Computed values

ωB97M-V//ωB97X-D3(BJ) run on gas-phase dissociation CF3CH2CHF2⁺ → CF3CH2⁺ (rearranged) + CHF2, parent molecule: 1,1,1,3,3-pentafluoropropane (remark: not checked against measurements; the ion is at best metastable) finished: energy of dissociation at 0 K = 0.97 eV
ωB97M-V//ωB97X-D3(BJ) run on gas-phase dissociation NbEtF4⁺ → NbF4 + C2H5⁺ (remark: not checked against measurements) finished: energy of dissociation at 0 K = 0.82 eV
ωB97M-V//ωB97X-D3(BJ) run on IrH(PF3)3⁺ + PF3 dissociation channel of isolated IrH(PF3)4⁺ (remark: not checked against measurements) finished: energy of dissociation at 0 K = 1.85 eV
ωB97M-V//ωB97X-D3(BJ) run on the gas-phase dissociation Nb(NtBu)Cl3⁻ → Nb(NtBu)Cl2 + Cl⁻ (remark: not checked against measurements) finished: energy of dissociation at 0 K = 2.71 eV
ωB97M-V//ωB97X-D3(BJ) run on gas-phase dissociation GeH(NMe2)2⁻ → Ge(NMe2)2⁻ + H (remark: not checked against measurements) finished: energy of dissociation at 0 K = 2.93 eV
ωB97M-V//ωB97X-D3(BJ) run on RuH(PF3)2⁺ + PF3 dissociation channel of isolated RuH(PF3)3⁺ (remark: not checked against measurements) finished: energy of dissociation at 0 K = 1.51 eV
ωB97M-V//ωB97X-D3(BJ) run on gas-phase dissociation IrMe(CO)⁻ → IrMe⁻ + CO (remark: not checked against measurements; includes a large, rough spin-orbit shift) finished: energy of dissociation at 0 K = 3.15 eV
ωB97M-V//ωB97X-D3(BJ) run on the gas-phase dissociation BrF5⁺ → BrF4 + F⁺ (remark: not checked against measurements) finished: energy of dissociation at 0 K = 6.89 eV
ωB97M-V//ωB97X-D3(BJ) run on gas-phase dissociation InMe2(NHMe)⁺ → InMe(NHMe) + CH3⁺ (remark: not checked against measurements) finished: energy of dissociation at 0 K = 5.13 eV
ωB97M-V//ωB97X-D3(BJ) run on SbO(OH)2⁻(g) → Sb(OH)2(g) + O⁻(g) (remark: not checked against measurements) finished: energy of dissociation at 0 K = 5.10 eV
ωB97M-V//ωB97X-D3(BJ) run on gas-phase dissociation InH2Ph⁺ → InHPh⁺ + H (remark: not checked against measurements) finished: energy of dissociation at 0 K = 0.66 eV
ωB97M-V//ωB97X-D3(BJ) run on the gas-phase dissociation AlMe2(OMe)⁺ → AlMe(OMe)⁺ + CH3 (remark: not checked against measurements) finished: energy of dissociation at 0 K = 0.82 eV
ωB97M-V//ωB97X-D3(BJ) run on the gas-phase dissociation AgCl(CO)⁻ → Ag(CO)⁻ (as loosely held pieces) + Cl (remark: not checked against measurements) finished: energy of dissociation at 0 K = 4.03 eV
ωB97M-V//ωB97X-D3(BJ) run on HfClBr2⁺ → Cl⁺ + HfBr2 in the gas phase (remark: not checked against measurements; spin-contaminated) finished: energy of dissociation at 0 K = 10.37 eV
ωB97M-V//ωB97X-D3(BJ) run on gas-phase dissociation AlMe(hfac)⁺ → Al(hfac)⁺ + CH3, hfac: hexafluoroacetylacetonato (remark: not checked against measurements) finished: energy of dissociation at 0 K = 3.97 eV
ωB97M-V//ωB97X-D3(BJ) run on the gas-phase dissociation NbF5(PH3)⁺ (in loosely held pieces) → NbF5 + PH3⁺ (remark: not checked against measurements; DFT may falsely share the charge between the ion's pieces) finished: energy of dissociation at 0 K = 0.58 eV
ωB97M-V//ωB97X-D3(BJ) run on MnCl(CO)4⁺ → Cl⁺ + Mn(CO)4 in the gas phase (remark: not checked against measurements; far from the other functionals; a ground state's spin is unsure) finished: energy of dissociation at 0 K = 9.76 eV
ωB97M-V//ωB97X-D3(BJ) run on bond cleavage in isolated NbF5(NH3)⁻ giving NbF5⁻ + NH3 (remark: not checked against measurements) finished: energy of dissociation at 0 K = 0.64 eV
ωB97M-V//ωB97X-D3(BJ) run on reaction GeS2⁺(g) → GeS⁺(g) + S(g) (remark: not checked against measurements) finished: energy of dissociation at 0 K = 2.45 eV
ωB97M-V//ωB97X-D3(BJ) run on gas-phase dissociation AcOnBu⁺ (rearranged) → CH3CH2CH2CH2O + CH3CO⁺, parent molecule: butyl acetate (remark: not checked against measurements) finished: energy of dissociation at 0 K = 2.21 eV
ωB97M-V//ωB97X-D3(BJ) run on gas-phase fragmentation of the loose ion–neutral complex BH2(OH2)⁻ to H⁻ + BH(OH2) (remark: not checked against measurements; a structure keeps a stray imaginary mode) finished: energy of dissociation at 0 K = 6.49 eV
ωB97M-V//ωB97X-D3(BJ) run on gas-phase dissociation Al(OMe)⁺ → Al + OCH3⁺ (rearranged) (remark: not checked against measurements) finished: energy of dissociation at 0 K = 3.40 eV
ωB97M-V//ωB97X-D3(BJ) run on gas-phase dissociation ZnMe2(NMe3)⁺ → ZnMe(NMe3) + CH3⁺ (remark: not checked against measurements) finished: energy of dissociation at 0 K = 5.40 eV
ωB97M-V//ωB97X-D3(BJ) run on gas-phase fragmentation of the rearranged PdH2⁺ cation to H⁺ and neutral PdH (remark: not checked against measurements) finished: energy of dissociation at 0 K = 8.02 eV